Calculated properties

Formula & Symmetry & Theory & Wave-like tunneling fraction of the lattice thermal conductivity at 300 K from the Boltzmann transport equation with r2SCAN [%] & r2SCAN Boltzmann-transport lattice thermal conductivity anisotropy (highest/lowest direction) at 300 K & Minimum principal component of κph(300 K) from the BTE at the r²SCAN level [W/mK] & Mean phonon Γ/ω at 300 K (r2SCAN BTE) [%] & Tr(κL)/3 (r2SCAN, T = 300 K) [W/mK] \\
\hline
ordered MgSe0.5S0.5 & R-3m, no. 166 & Boltzmann equation in r2SCAN & 3.80 & 1.01 & 5.33 & 2.24 & 5.4 \\